BAs (F-43m) with Ge on 3.12% of the As sites (1.1×10²¹ cm⁻³) (periodic array of neutral dopants, at the undoped r2SCAN lattice, no spin-orbit coupling) was studied in TASK on r2SCAN geometries (remark: the same calculation in HSE06 missed its lab check), where its hole effective mass from the plasma frequency equals 0.315 m₀ and its Drude plasma frequency equals 2.24 eV.
zinc blende Al0.75Sc0.25N with Mg on 4.17% of the cation sites and Hf on 4.17% of the cation sites (stress-free, one quasi-random Al32Sc12Hf2Mg2N48 cell) was studied in HSE06 on r2SCAN+rVV10 geometries (remark: not checked against measurements), where its ΔE_VBM with respect to the wurtzite phase (aligned at anion sites) equals 0.09 eV and its conduction-band offset relative to the wurtzite phase, aligned at the anions equals -0.58 eV.
Within r2SCAN on HSE06 geometries, the carbon–aluminum complex (C(Si)–Al(Si)) in zincblende SiC (3C polytype, charge 0, spin 1/2, about Cs symmetry, nucleus: Si with 4 C at 1.88 to 1.93 Å, 3.31 Å from the atom with the most spin, mean of 2 alike) (remark: the isotropic part lacks core polarization) is found to have an A_iso(²⁹Si) of 5.74 MHz and a ²⁹Si anisotropic hyperfine parameter b (with A∥ = a + 2b) of -0.25 MHz.
Within B3LYP-D4/C-PCM, the aqueous oxidation of the Ge-Ge bond of GeH(GeH3)2-GeH3 (a cluster model of germanium) by H2O2 (3 further explicit waters, etchant at 1 mol/L, one-step oxidation) (remark: this method missed its lab check; ωB97M-V's barriers for Ge and SiGe are far above those from measured etch rates) is found to have an increase in Gibbs energy at 25 °C across the pair of points setting the barrier in ωB97M-V of 166.7 kJ mol⁻¹.
interstitial H in amorphous In-Ge oxide (In:Ge = 5:1) (mean over sites) was studied in HSE06 (remark: a learned potential made the glass; not checked against measurements; the RPA puts such levels lower in energy), where its depth of the (+1/-1) level below the conduction band edge with only the hydride included in charge state -1 equals -1.31 eV.
The band of the C-H stretch of CH bonded to two C and Hf (5 modes per cell) at the reacting site after the step HfCp(NMe2)3 → Hf(C5H5)(NMe2)2* + NMe2* on bare Si(100), with buckled dimers (p(2×2)) (1.2 nm² cell) was studied in r2SCAN+rVV10 (remark: not checked against measurements; the product may have lower forms), where its integrated IR absorption intensity per cell, polarised along the surface normal equals 4.6 km/mol.
NH adsorbed on Si-terminated CoSi2(111) precovered with 9.9 N per nm² (1.12 nm² cell) was studied in rev-vdW-DF2 (remark: the surface itself rearranges; the layer rearranges into a higher form than its reference, and a lower one may exist; may include a further rebuilding of the surface), where its minimum bond length from adsorbed-species nitrogen to surface silicon equals 1.79 Å, its minimum bond length from adsorbed-species nitrogen to surface cobalt equals 2.06 Å and its N-H bond length of the adsorbed species equals 1.02 Å.
PH3 adsorbed on GaN(0001) with 3/4 ML F (three F per four top Ga atoms) (non-dissociative adsorption, θ = 0.95 nm⁻²) was studied in ωB97M-V//r2SCAN+rVV10 (remark: not checked against measurements; the slab has an unscreened polarization field; a bond of the surface opens), where its ΔE_ads (negative means binding) equals -1.71 eV.
interstitial C in a stack of monoclinic HfO2(010) between TiN(001) electrodes with 3.7 more O per nm² (in the electrode's outer plane at interface 1, 9.4×10¹³ per cm²) was studied in LAK (remark: one site in one model; another form of the defect shifts it differently; only its sign was checked against measurements), where its electron injection barrier shift (positive = EWF increase) equals 0.04 eV.
An In atom (bonded to 6 O; 3.26 Å from the defect) at interstitial H (charge -1; as a hydroxyl; nearest metals In at 2.7 Å, In at 2.7 Å, In at 2.7 Å, In at 2.8 Å and Ga at 3.1 Å) in amorphous oxide with a metal composition of In:Ga:Zn = 3:1:1 was studied in HSE06 on r2SCAN geometries (remark: such values missed their lab check, which had only other elements; a learned potential made the glass; metals trap two of the electrons, and in HSE06 such forms are almost never as stable as charge +1; includes a lasting rearrangement of the glass; the sign means little, as η is near 1), where its ¹¹⁵In quadrupolar coupling constant C_Q equals 205 MHz.
One impact of a neutral 25 eV Xe atom on fluorinated monoclinic HfO2(-111), with 18.3 F per nm² (incident along the normal, aimed at a point 0.1 Å from the highest Hf atom, on a line that passes 0.54 Å from F 1.8 Å above the top and 0.10 Å from Hf at the top, slab at 0 K, depths below the host's highest atom, negative above it) was studied in r2SCAN molecular dynamics (remark: the total energy wasn't well conserved; one trajectory, not a mean), where its E_kin,slab(t = 312 fs) equals 9.06 eV and its E_kin,slab(t = 396 fs) equals 7.32 eV.
Within HISS, a near-interface O vacancy with incorporated F in the HfSiO4/Si(001) stack (d = 0.4 Å from interface 1 (upper Si(001)/a-HfSiO4 interface) into amorphous HfSiO4) (remark: one site in one model; not checked against measurements) is found to have an energy required to remove the F atom to a free neutral atom at fixed defect charge +1 of 6.11 eV, a F detachment energy to a free atom (electron chemical potential at Si midgap, positive if bound) of 5.55 eV and a BE relative to gas-phase atomic F (E_C − E_F = 0 in Si, positive = favorable binding) of 4.85 eV.
tetragonal (P42/nmc) HfO2 with Be on 3.12% of the cation sites and compensating vacancies on 1.56% of the O sites (clamped to the polar phase's (111) plane at -2% biaxial strain, in its own lowest orientation, one quasi-random Hf31BeO63 cell) was studied in r2SCAN+rVV10 (remark: this method missed its lab check; the tetragonal cell is distorted, and is tetragonal only on average), where its relative energy with respect to the ferroelectric Pca2_1 film equals -1.0 meV per formula unit.
Within HSE06-D3(BJ)//r2SCAN+rVV10, the etch step (*N)3Si(NH2) + HCl(g) → (*N)3SiCl + NH3(g) (HCl replacing NH2) on a-Si3N4 surface model with 4.3 NH2 sites and 4.3 NH sites per nm² (initial coordination shell of the reacting Si: 4 N at 1.73, 1.73, 1.79 and 1.79 Å, scissile bond 1.73 Å, supercell area 1.16 nm²) (remark: not checked against measurements; a proton is already shared or passed in the adsorbed state; one patch of a glass that a learned potential made; one site of one small amorphous model; the surface is metastable, as it has a lower form) is found to have an adsorption energy of the pre-reaction complex (negative if exothermic) of -1.39 eV.
Within PBEsol + non-self-consistent spin-orbit coupling on rescaled r2SCAN geometries, a freestanding (100) thin film (t = 0.72 nm) of Nb3Al [Pm-3n] (transport at 300 K along the in-plane <100> axis of higher resistivity, slab of 5 atomic layers ending in Al/Nb planes on both sides) (remark: not checked against measurements; functionals differ widely on its moments) is found to have a G_ball/W (ΔE_F = -0.2 eV) of 5.91 G₀/nm, a G_ball/W (ΔE_F = -0.1 eV) of 6.16 G₀/nm, a G_ball/W (ΔE_F = +0.1 eV) of 3.42 G₀/nm and a G_ball/W (ΔE_F = +0.2 eV) of 3.99 G₀/nm.
ligand loss from adsorbed Al(N(CH3)3) yielding one Al adatom and adsorbed N(CH3)3 on Al-terminated NiAl(100) was studied in optB88-vdW//rev-vdW-DF2 (remark: the same calculation in rev-vdW-DF2 missed its lab check), where its E_TS − E_IS, with the adsorbed reactant as initial state equals 0.84 eV.